Simulation summary

PuMnRbSe₃ in P2₁/m, #11 by r²SCAN+rVV10 => energy above the ground-state hull 21 meV per atom, E_coh 4.20 eV per atom, crystallographic density D_x 5.59 g/cm3, formation energy per atom including spin-orbit coupling -1.507 eV per atom